First-principles data

formula & symmetry & system & functional & closest Co···Co contact [Å] & minimum Co–Al nearest-neighbor distance [Å] & closest Al···Al contact [Å] \\
\hline
cobalt aluminide & Pm$\bar{3}$m & Al randomly substituted for Co, 12% of Co sites or 6.1 defects per 100 total sites, initial magnetic moments parallel & DFT (PBEsol) & 2.76 & 2.33 & 2.49 \\